We ran DFT-PBEsol on Cd2Zn2S3Se [P3m1] (+3% biaxial strain in the (0001) plane) and found that its energy relative to the unstrained cell is 11.94 meV/atom and its mean in-plane stress, positive in tension is 2.880 GPa.

We ran DFT-PBE on a 2D sheet of HfSn2S4Se2 (+2.4% biaxial strain in its plane) and found that its energy relative to the unstrained cell is 10.66 meV/atom and its mean in-plane stress, positive in tension is 1.707 N/m.

When WMoS3Se [P3m1] (+1.5% biaxial strain in the (0001) plane) is calculated with GFN1-xTB (tight binding), the energy relative to the unstrained cell is 4.913 meV/atom and the mean in-plane stress, positive in tension is 2.913 GPa.

We ran MACE-MPA-0+D3(BJ) (machine-learned potential) on Cd3Br4Cl2 [P-1] (-3.6% biaxial strain in the (100) plane, other dimensions held) and found that its energy relative to the unstrained cell is 14.85 meV/atom and its mean in-plane stress, positive in tension is -2.610 GPa.

When Cd3ZnS4 [P-43m] (+1% biaxial strain in the (001) plane, other dimensions held) is calculated with PET-OMat-S (machine-learned potential), the energy relative to the unstrained cell is 1.822 meV/atom and the mean in-plane stress, positive in tension is 1.163 GPa.

When Ag7Cd [Cmmm] (+2% biaxial strain in the (010) plane) is calculated with GFN1-xTB (tight binding), the energy relative to the unstrained cell is 3.332 meV/atom and the mean in-plane stress, positive in tension is 1.332 GPa.

We ran PET-OMat-S (machine-learned potential) on Zn3Si2GeN6 [P31m] (+1.6% uniaxial strain along [11-20]) and found that its energy relative to the unstrained cell is 2.027 meV/atom and its uniaxial stress, positive in tension is 3.642 GPa.

When HfZrCo6B [P4mm] (-2.4% biaxial strain in the (100) plane) is calculated with PET-OMat-S (machine-learned potential), the energy relative to the unstrained cell is 16.95 meV/atom and the mean in-plane stress, positive in tension is -9.813 GPa.

We ran DFT-PBE on Ge5Si3 [P3m1] (+1.5% biaxial strain in the (0001) plane, other dimensions held) and found that its energy relative to the unstrained cell is 5.638 meV/atom and its mean in-plane stress, positive in tension is 2.600 GPa.

We ran PET-OMAD-S+D3(BJ) (machine-learned potential) on WMoS4 [P-6m2] (+1.2% uniaxial strain along [11-20]) and found that its energy relative to the unstrained cell is 1.595 meV/atom and its uniaxial stress, positive in tension is 2.646 GPa.

We ran SevenNet-0 (machine-learned potential) on AgSn3 [Pm-3m] (+4.5% shear strain between [001] and [110]) and found that its energy relative to the unstrained cell is 0.140 meV/atom and its shear stress is 0.045 GPa.

We ran Stillinger-Weber (force field) on Cd3Hg3SeTe5 [Cm] (-1% uniaxial strain along [100]) and found that its energy relative to the unstrained cell is 0.503 meV/atom and its uniaxial stress, positive in tension is -0.481 GPa.

We ran SevenNet-0 (machine-learned potential) on WMoN2 [P-3m1] (+2% biaxial strain in the (11-20) plane, other dimensions held) and found that its energy relative to the unstrained cell is 22.48 meV/atom and its mean in-plane stress, positive in tension is 16.76 GPa.

We ran DFT-r2SCAN on CdZnS2 [P3m1] (-4.5% biaxial strain in the (0001) plane, other dimensions held) and found that its energy relative to the unstrained cell is 45.56 meV/atom and its mean in-plane stress, positive in tension is -7.937 GPa.

We ran MACE-MPA-0 (machine-learned potential) on AgNbO3 [P4/mbm] (-2% biaxial strain in the (001) plane) and found that its energy relative to the unstrained cell is 9.833 meV/atom and its mean in-plane stress, positive in tension is -6.405 GPa.

When AuTe2I [Pmma] (-1.5% biaxial strain in the (010) plane) is calculated with DFT-PBEsol, the energy relative to the unstrained cell is 2.695 meV/atom and the mean in-plane stress, positive in tension is -0.963 GPa.